DFT results

With r2SCAN+rVV10, we obtain for initially bare Al(111), after adsorbing 1.2 I per nm² (0.83 nm² cell) (remark: from a provisional projection) an initial mean ICOHP of intact Al–Al backbonds, surface Al later bonded to 1 added I of -1.97 eV and an average back-bond ICOHP to Al after surface modification (unbroken bonds, surface Al with 1 added I) of -1.82 eV.
Calculations on initially unpassivated RuAl(110) with nitrogen adsorbed to an areal density of 12.0 atoms/nm² (cell area 1.00 nm²) with r2SCAN+rVV10 (remark: a rebuilt layer, which a real surface needn't reach; from a provisional projection; r2SCAN+rVV10's magnetism here may be an artefact) yield an average Ru-Al back-bond ICOHP before surface modification (bonds that stay intact, surface Ru that receives 1 added N) of -1.77 eV and a mean ICOHP per intact Ru–Al back bond in the modified surface, surface Ru carrying 1 added N of -1.48 eV.
With r2SCAN+rVV10, we obtain for HF/AlN(10$\bar{1}$0) (9.7 molecules nm⁻² adsorbed on the clean surface) (cell area 0.93 nm²) (remark: a rebuilt layer, which a real surface needn't reach; from a provisional projection) an average N-Al back-bond ICOHP before surface modification (bonds that stay intact, surface N that receives 1 added H) of -6.53 eV and a mean ICOHP per intact N–Al back bond in the modified surface, surface N carrying 1 added H of -5.59 eV.
With r2SCAN+rVV10, we obtain for initially unpassivated NiAl(110) with nitrogen adsorbed to an areal density of 8.7 atoms/nm² (cell area 0.92 nm²) (remark: a rebuilt layer, which a real surface needn't reach; from a provisional projection; r2SCAN+rVV10's magnetism here may be an artefact; this coverage is unstable against its neighbours, or a lower structure was missed) an average Ni-Al back-bond ICOHP before surface modification (bonds that stay intact, surface Ni that receives 1 added N) of -1.40 eV and a mean ICOHP per intact Ni–Al back bond in the modified surface, surface Ni carrying 1 added N of -1.27 eV.
With r2SCAN+rVV10, we obtain for initially bare amorphous Al2O3, after adsorbing 5.4 HF per nm² (1.11 nm² cell) (remark: a rebuilt layer, which a real surface needn't reach; from a provisional projection; one patch of a glass that a learned potential made; the slab may be too thin) an average O-Al back-bond ICOHP before surface modification (bonds that stay intact, surface O that receives 1 added H) of -7.00 eV and a mean ICOHP per intact O–Al back bond in the modified surface, surface O carrying 1 added H of -5.34 eV.